{"compound": "RhBe", "space_group": "Pm-3m", "system": "averaged over orientations, single crystal with fully diffuse surfaces", "method": "r2SCAN + a Boltzmann size-effect model", "remark": "not checked against measurements; its bulk resistivity comes from a calculation that missed its lab check", "thin-film resistivity at 295 K and 5 nm thickness [μΩ cm]": 11.3, "thin-film resistivity at 295 K and 10 nm thickness [μΩ cm]": 8.67, "thin-film resistivity at 295 K and 20 nm thickness [μΩ cm]": 7.27, "thin-film resistivity at 295 K and 50 nm thickness [μΩ cm]": 6.46}
{"compound": "Ti5Si3", "space_group": "P63/mcm", "system": "averaged over orientations, single crystal with fully diffuse surfaces", "method": "r2SCAN + a Boltzmann size-effect model", "remark": "not checked against measurements; its bulk resistivity comes from a calculation that missed its lab check", "thin-film resistivity at 295 K and 5 nm thickness [μΩ cm]": 73.5, "thin-film resistivity at 295 K and 10 nm thickness [μΩ cm]": 61.5, "thin-film resistivity at 295 K and 20 nm thickness [μΩ cm]": 55.7, "thin-film resistivity at 295 K and 50 nm thickness [μΩ cm]": 52.5}